Ru Σ7 (0001) twist GB (hcp) with B, A = 1.33 nm² per solute by RPBE (remark: only its sign in r2SCAN was checked against measurements) → Rice-Wang change in cleavage work per impurity atom (negative when embrittling), impurity at its minimum-energy site on either cleaved surface 0.29 eV
uncovered (-111) face of HfO2 in the monoclinic phase, one impact of a neutral 5 eV O atom, incident along the normal, aimed at a point 0.1 Å from the highest Hf atom, on a line that passes 1.69 Å from O at the top and 0.10 Å from Hf 0.9 Å below the top, slab at 0 K, at the moment of the greatest force on the projectile by r2SCAN (remark: not checked against measurements; one trajectory, not a mean) → potential energy with respect to the substrate at rest and the projectile at infinite separation 3.96 eV
orthorhombic Si2 Ti1 (Fddd), free-standing (001) slab, 1.07 nm thick,, cell axes a, b, c in order of increasing length, atomic layers: 5, adsorbate: ordered atomic H on the top side, areal density: 5.1 atoms/nm² by PBEsol on rescaled r²SCAN geometries → density of states at the Fermi energy per conductor atom 0.425 states/(eV atom)
SiCH3* + H* → CH4* + Si* on Mo(110) by r²SCAN+rVV10//rev-vdW-DF2 (remark: the same calculation in rev-vdW-DF2 missed its lab check; only an estimate, as no saddle converged) → activation energy Ea (reference: reactants adsorbed separately) 1.57 eV
gas-phase dissociative electron attachment e⁻ + Re(OMe) → Re + OCH3⁻ by PBE0-D3(BJ)//ωB97X-D3(BJ) (remark: not checked against measurements) → minimum energy thermochemically required for the reaction at 0 K 1.42 eV
bare W(100), one impact of a neutral 25 eV He atom, incident along the normal, on a line that passes 0.46 Å from W at the top and 1.80 Å from W 1.5 Å below the top, slab at 0 K by r²SCAN molecular dynamics (remark: one trajectory, not a mean) → d_max(He) below the top atom of the target (negative above it) -0.85 Å, closest-approach distance r_min of the projectile to any tungsten atom 1.02 Å, maximum recoil energy of any W target atom 1.39 eV
In-Ga-Zn oxide (amorphous, 2:1:2 metal atomic ratio), O atom (neighbours In at 2.05 Å (which has 5 O), In at 2.08 Å (5 O), In at 2.15 Å (6 O)), defect-free, melt-quenched sample 3, broadened by 1 eV, energy scale aligned to the experimental peak of ZnO by LAK with a full core hole on r²SCAN geometries (remark: such values missed their lab check; a learned potential made the glass) → photon energy at which the O K-edge absorption cross section first reaches 0.25 Mb 531.03 eV, O K-edge XAS centroid (528–548 eV) 538.07 eV, location of the 1st of 3 maxima in the O K-edge absorption cross-section 533.2 eV, O K-edge absorption peak energy (2nd of 3 peaks) 537.3 eV, energy of the 3rd of 3 absorption maxima at the oxygen K edge 541.4 eV
InAs (F-43m) with Ge on 3.7% of the In sites (6.6×10²⁰ cm⁻³), periodic array of neutral dopants, at the undoped r2SCAN+rVV10 lattice, no spin-orbit coupling by HSE06 on r²SCAN geometries (remark: this method missed its lab check; the sampled k-points may miss some valleys) → optical band gap widening (undoped host, same electron concentration, jellium background) 1.487 eV, optical mass m_opt with the donors replaced by host atoms and jellium at the same free-electron count 0.231 m0, unscreened plasma frequency of the undoped host with the same number of electrons in a jellium background 1.98 eV
(101) surface of α-cristobalite SiO2 with a single-silanol density of 4.9 nm⁻², Cl atom (bonded to Hf; accepting an H bond from O; Cl-Hf 2.37 Å; one of 2 alike) of intact adsorbed HfCl4, adsorbed at an areal density of 0.61/nm² by r²SCAN ΔSCF on r²SCAN+rVV10 geometries (remark: its lab check passed, but had no case like this) → Cl 2p3/2 binding energy (referenced to the vacuum level of the adsorbate-free surface, calibrated to one measured line) 204.84 eV
Si3Ge (P-4m2) with Sb on 12.5% of the Ge sites (1.5×10²¹ cm⁻³), ordered alloy, periodic array of neutral dopants, at the undoped r2SCAN lattice, no spin-orbit coupling by HSE06 on r²SCAN geometries (remark: not checked against measurements) → rms electron–impurity matrix element times supercell volume at momentum transfer 1.14 Å⁻¹, 0.20 eV from the band edge 61 eV Å³
Si(001)-(2×1):H, reaction H* + H* → H2(g) (recombinative desorption) at the two atoms of one dimer (Si-H and C-H), 2.36 nm² supercell by r²SCAN+rVV10 → R(H-H) in the transition-state geometry, new bond 0.91 Å, transition-state interatomic distance of the Si–H bond broken in the reaction 1.75 Å, transition-state interatomic distance of the C–H bond broken in the reaction 1.83 Å, lower bound on the imaginary frequency of the transition state 1033 cm-1
alpha-Al2O3, F_O-Mg_Al complex, ground-state configuration in each charge state by r2SCAN (remark: the pair may not be bound; not checked against measurements) → V_rel (q = -2, EF = VBM) 11.3 Å^3, relaxation volume for q = -2, EF at the CBM -4.6 Å^3, sensitivity of the defect formation energy to biaxial tensile strain in the (001) plane, charge state -2, electron chemical potential at the VBM -493 meV/%, dE_f/dε for uniaxial stress ∥ [100] (ε > 0 in tension, q = -2, EF = E_VBM, min. over orientations) -193 meV/%, max. dE_f/dε over orientations (uniaxial stress ∥ [100], tensile ε > 0, q = -2, EF = E_VBM) -159 meV/%
dissociation of adsorbed AlHF into adsorbed AlF and H on the Al/Rh-terminated RhAl(110) surface by harmonic transition-state theory on r²SCAN+rVV10//rev-vdW-DF2 (remark: the same calculation in rev-vdW-DF2 missed its lab check on barriers) → log10(k_rev/s⁻¹) at 300 °C, per site at unit coverages 12.1
C11b Hf2Cu, relaxed using the r2SCAN functional by LAK → ballistic conductance per unit area across the (001) plane 0.337 ×10¹⁵ S/m², ballistic conductance per unit area across the (100) plane 0.448 ×10¹⁵ S/m², ballistic conductance per unit area across the (110) plane 0.438 ×10¹⁵ S/m², ballistic conductance per unit area across the (101) plane 0.438 ×10¹⁵ S/m², ballistic conductance per unit area across the (111) plane 0.435 ×10¹⁵ S/m²
ZrO2 in the tetragonal P42/nmc phase with 12.5% titanium substitution on the cation sublattice, in-plane lattice fixed to the polar phase's (111) plane at +2% biaxial strain, most stable orientation of this phase, one Zr28Ti4O64 special quasirandom structure by r²SCAN+rVV10 (remark: the tetragonal cell is distorted, and is tetragonal only on average) → cell volume divided by the number of cation sites 33.97 Å^3, σ∥ (mean in-plane stress, tensile positive) 1.8 GPa
Si0.5Ge0.5(100)-(2×1) with the dangling bond of each dimer atom saturated by one H, reaction Si-H* + SiH2Cl2 → Si-Cl* + SiH3Cl, 1.22 nm² periodic slab, gas held at 10 Pa by transition-state theory on rev-vdW-DF2//r²SCAN+rVV10 (remark: this method missed its lab check on sticking probabilities; one random arrangement of the alloy; with estimated vibrations) → log10 of net reaction events per site per second at 150 °C, disregarding competing reactions -12.9, log10 of net reaction events per site per second at 250 °C, disregarding competing reactions -10.3, log10 of net reaction events per site per second at 350 °C, disregarding competing reactions -8.5, log10 of net reaction events per site per second at 450 °C, disregarding competing reactions -7.2